compound  space group  system  functional  remark  result
monoclinic ZrO₂  P2₁/c  C-Ta pair (C_O–Ta_Zr), energetically preferred configuration in each charge state  r²SCAN  not checked against measurements  relaxation volume (charge -1, Fermi level at the valence band top) 2.9 Å³; relaxation volume (charge -1, Fermi level at the conduction band bottom) 2.8 Å³; slope of the formation energy with tensile biaxial strain in the (001) plane (charge -1, Fermi level at the valence band top) -9 meV/%; slope of the formation energy with tensile strain under uniaxial stress along [100] (charge -1, Fermi level at the valence band top) -54 meV/%
monoclinic HfO₂  P2₁/c  Lu-Cu pair (Lu_Hf–Cuᵢ), energetically preferred configuration in each charge state  HSE  not checked against measurements  relaxation volume (charge 0) 10.9 Å³; slope of the formation energy with tensile biaxial strain in the (001) plane (charge 0) -201 meV/%; slope of the formation energy with tensile strain under uniaxial stress along [100] (charge 0) -70 meV/%
wurtzite AlN  P6₃mc  Zn-Zn pair (Zn_Al–Zn_Al), energetically preferred configuration in each charge state  HSE  not checked against measurements  relaxation volume (charge -1, Fermi level at the valence band top) 7.8 Å³; relaxation volume (charge -1, Fermi level at the conduction band bottom) 0.9 Å³; slope of the formation energy with tensile biaxial strain in the (001) plane (charge -1, Fermi level at the valence band top) -290 meV/%; slope of the formation energy with tensile strain under uniaxial stress along [100] (charge -1, Fermi level at the valence band top, minimum over orientations) -107 meV/%; slope of the formation energy with tensile strain under uniaxial stress along [100] (charge -1, Fermi level at the valence band top, maximum over orientations) -101 meV/%
4H-SiC  P63mc  B on C's site next to Cl on C's site, in its lowest form at each charge  r²SCAN  not checked against measurements  relaxation volume (charge +1, Fermi level at the valence band top) 16.2 Å³; relaxation volume (charge +1, Fermi level at the conduction band bottom) 16.5 Å³; slope of the formation energy with tensile biaxial strain in the (001) plane (charge +1, Fermi level at the valence band top) -448 meV/%; slope of the formation energy with tensile strain under uniaxial stress along [100] (charge +1, Fermi level at the valence band top, minimum over orientations) -180 meV/%; slope of the formation energy with tensile strain under uniaxial stress along [100] (charge +1, Fermi level at the valence band top, maximum over orientations) -176 meV/%
Ni2Al3  P-3m1  off-center H on Al's site, the 2d Al site  r²SCAN  -  relaxation volume (180-site supercell) -2.6 Å³; Bader charge of the H defect atom -0.38 e
zinc-blende GaP  F-43m  Hf on Ga's site, in its lowest form at each charge  DD-r²SCAN  not checked against measurements  relaxation volume (charge -1, Fermi level at the valence band top) 11.0 Å³; relaxation volume (charge -1, Fermi level at the conduction band bottom) 13.8 Å³; slope of the formation energy with tensile biaxial strain in the (001) plane (charge -1, Fermi level at the valence band top) -71 meV/%; slope of the formation energy with tensile strain under uniaxial stress along [110] (charge -1, Fermi level at the valence band top) -35 meV/%
diamond cubic Si  Fd-3m  Bi on Si's site next to Ga on Si's site, in its lowest form at each charge  r²SCAN  -  relaxation volume (charge 0) 17.9 Å³; slope of the formation energy with tensile biaxial strain in the (001) plane (charge 0) -137 meV/%; slope of the formation energy with tensile strain under uniaxial stress along [110] (charge 0, minimum over orientations) -65 meV/%; slope of the formation energy with tensile strain under uniaxial stress along [110] (charge 0, maximum over orientations) -63 meV/%
MoP  P6̄m2  Cᵢ diffusion, C adjacent to 1 P and 1 Mo at the highest saddle of the three-dimensional diffusion path, with host P shifted out of lattice positions  r²SCAN  rough, from a coarse k-mesh  relaxation volume 10.9 Å³
Nb  Im-3m  P on Nb's site  RPBE  the same calculation in PBEsol missed its lab check  relaxation volume -7.3 Å³; slope of the formation energy with tensile biaxial strain in the (110) plane 39 meV/%; slope of the formation energy with tensile strain under uniaxial stress along [100] 22 meV/%
wurtzite ZnO  -  Ag-Li pair (Ag_Zn–Liᵢ), energetically preferred configuration in each charge state  r²SCAN  not checked against measurements  relaxation volume (charge 0) 11.7 Å³; slope of the formation energy with tensile biaxial strain in the (001) plane (charge 0) -88 meV/%; slope of the formation energy with tensile strain under uniaxial stress along [100] (charge 0, minimum over orientations) -32 meV/%; slope of the formation energy with tensile strain under uniaxial stress along [100] (charge 0, maximum over orientations) -19 meV/%
hexagonal La₂O₃  P3̄m1  interstitial Pt, in the energetically most favorable arrangement on its migration route  GGA-PBEsol  a rival form or path lies close; not checked against measurements  relaxation volume (charge +2, Fermi level at the valence band top) 26.8 Å³; relaxation volume (charge +2, Fermi level at the conduction band bottom) 27.5 Å³
beta-Ga₂O₃  C2/m  S-Ga pair (S_O–Gaᵢ), energetically preferred configuration in each charge state  DD-r²SCAN  not checked against measurements  relaxation volume (charge +1, Fermi level at the valence band top) 32.0 Å³; relaxation volume (charge +1, Fermi level at the conduction band bottom) 39.2 Å³; slope of the formation energy with tensile biaxial strain in the (001) plane (charge +1, Fermi level at the valence band top) -420 meV/%; slope of the formation energy with tensile strain under uniaxial stress along [100] (charge +1, Fermi level at the valence band top) -78 meV/%
Pt₂Al₃  P3̄m1  O at a vacancy of Pt near Pt on Al's site, substituting one 2d Al atom  r²SCAN  -  relaxation volume (180-site supercell) -5.5 Å³; distance from the defect atom to the nearest Al atom 1.90 Å; Bader charge of the O defect atom -1.84 e
diamond (C)  -  Al-N pair (Al_C–N_C), energetically preferred configuration in each charge state  HSE  -  relaxation volume (charge 0) 9.2 Å³; slope of the formation energy with tensile biaxial strain in the (001) plane (charge 0) -476 meV/%; slope of the formation energy with tensile strain under uniaxial stress along [110] (charge 0, minimum over orientations) -246 meV/%; slope of the formation energy with tensile strain under uniaxial stress along [110] (charge 0, maximum over orientations) -226 meV/%
wurtzite GaN  P63mc  Sc on Ga's site next to a vacancy of N, in its lowest form at each charge  HSE  the spin is unsure; not checked against measurements  relaxation volume (charge -1, Fermi level at the valence band top) 3.5 Å³; relaxation volume (charge -1, Fermi level at the conduction band bottom) -2.6 Å³; slope of the formation energy with tensile biaxial strain in the (001) plane (charge -1, Fermi level at the valence band top) -24 meV/%; slope of the formation energy with tensile strain under uniaxial stress along [100] (charge -1, Fermi level at the valence band top, minimum over orientations) -39 meV/%; slope of the formation energy with tensile strain under uniaxial stress along [100] (charge -1, Fermi level at the valence band top, maximum over orientations) 7 meV/%
diamond-cubic Ge  Fd-3m  vacancy of Ge next to interstitial H, in its lowest form at each charge  r²SCAN  -  relaxation volume (charge -2, Fermi level at the valence band top) -9.5 Å³; relaxation volume (charge -2, Fermi level at the conduction band bottom) -24.4 Å³; slope of the formation energy with tensile biaxial strain in the (001) plane (charge -2, Fermi level at the valence band top, minimum over orientations) 35 meV/%; slope of the formation energy with tensile biaxial strain in the (001) plane (charge -2, Fermi level at the valence band top, maximum over orientations) 96 meV/%; slope of the formation energy with tensile strain under uniaxial stress along [110] (charge -2, Fermi level at the valence band top, minimum over orientations) 2 meV/%; slope of the formation energy with tensile strain under uniaxial stress along [110] (charge -2, Fermi level at the valence band top, maximum over orientations) 93 meV/%
α-quartz SiO₂  P3₂21  As-S pair (As_Si–S_O), energetically preferred configuration in each charge state  r²SCAN  not checked against measurements  relaxation volume (charge -1, Fermi level at the valence band top) 34.2 Å³; relaxation volume (charge -1, Fermi level at the conduction band bottom) 19.3 Å³; slope of the formation energy with tensile biaxial strain in the (001) plane (charge -1, Fermi level at the valence band top) -163 meV/%; slope of the formation energy with tensile strain under uniaxial stress along [100] (charge -1, Fermi level at the valence band top, minimum over orientations) -109 meV/%; slope of the formation energy with tensile strain under uniaxial stress along [100] (charge -1, Fermi level at the valence band top, maximum over orientations) -28 meV/%
α-Al₂O₃  R3̄c  Se substituting for O, energetically preferred configuration in each charge state  DD-r²SCAN  not checked against measurements  relaxation volume (charge 0) 18.1 Å³; slope of the formation energy with tensile biaxial strain in the (001) plane (charge 0) -492 meV/%; slope of the formation energy with tensile strain under uniaxial stress along [100] (charge 0, minimum over orientations) -178 meV/%; slope of the formation energy with tensile strain under uniaxial stress along [100] (charge 0, maximum over orientations) -172 meV/%
beta-Si₃N₄  -  P-Ti pair (P_Si–Ti_Si), energetically preferred configuration in each charge state  HSE  not checked against measurements  relaxation volume (charge +1, Fermi level at the valence band top) 3.6 Å³; relaxation volume (charge +1, Fermi level at the conduction band bottom) 5.8 Å³; slope of the formation energy with tensile biaxial strain in the (001) plane (charge +1, Fermi level at the valence band top) -35 meV/%; slope of the formation energy with tensile strain under uniaxial stress along [100] (charge +1, Fermi level at the valence band top, minimum over orientations) -30 meV/%; slope of the formation energy with tensile strain under uniaxial stress along [100] (charge +1, Fermi level at the valence band top, maximum over orientations) 4 meV/%
zinc-blende GaAs  F-43m  Os on Ga's site, in its lowest form at each charge  HSE  the spin is unsure  relaxation volume (charge -1, Fermi level at the valence band top) -1.5 Å³; relaxation volume (charge -1, Fermi level at the conduction band bottom) -20.2 Å³; slope of the formation energy with tensile biaxial strain in the (001) plane (charge -1, Fermi level at the valence band top) 8 meV/%; slope of the formation energy with tensile strain under uniaxial stress along [110] (charge -1, Fermi level at the valence band top, minimum over orientations) -16 meV/%; slope of the formation energy with tensile strain under uniaxial stress along [110] (charge -1, Fermi level at the valence band top, maximum over orientations) 23 meV/%
NiSi₂  Fm3̄m  Al on Si's site near Si on Ni's site  r²SCAN  the real crystal may never be dilute in its defects  relaxation volume (192-site supercell) 11.1 Å³; distance from the defect atom to the nearest Ni atom 2.39 Å; Bader charge of the Al defect atom 2.15 e
fluorite CaF₂  -  La-F pair (La_Ca–Fᵢ), energetically preferred configuration in each charge state  HSE  not checked against measurements  relaxation volume (charge 0) 14.2 Å³; slope of the formation energy with tensile biaxial strain in the (001) plane (charge 0, minimum over orientations) -120 meV/%; slope of the formation energy with tensile biaxial strain in the (001) plane (charge 0, maximum over orientations) -104 meV/%; slope of the formation energy with tensile strain under uniaxial stress along [110] (charge 0, minimum over orientations) -31 meV/%; slope of the formation energy with tensile strain under uniaxial stress along [110] (charge 0, maximum over orientations) -27 meV/%
ordered Hf₀.₅Zr₀.₅O₂  Pc  C-Sr pair (C_O–Sr_Hf), chemically ordered alloy, most stable configuration at every charge state  HSE  not checked against measurements  relaxation volume (charge 0) 18.0 Å³; slope of the formation energy with tensile biaxial strain in the (001) plane (charge 0) -381 meV/%; slope of the formation energy with tensile strain under uniaxial stress along [100] (charge 0) -33 meV/%
CuAu-I ordered InGaAs2  P-4m2  Ir on Ga's site, an ordered alloy, in its lowest form at each charge  r²SCAN  not checked against measurements  relaxation volume (charge +1, Fermi level at the valence band top) -1.8 Å³; relaxation volume (charge +1, Fermi level at the conduction band bottom) 13.6 Å³; slope of the formation energy with tensile biaxial strain in the (001) plane (charge +1, Fermi level at the valence band top) -52 meV/%; slope of the formation energy with tensile strain under uniaxial stress along [100] of the tetragonal cell (charge +1, Fermi level at the valence band top, minimum over orientations) -56 meV/%; slope of the formation energy with tensile strain under uniaxial stress along [100] of the tetragonal cell (charge +1, Fermi level at the valence band top, maximum over orientations) 4 meV/%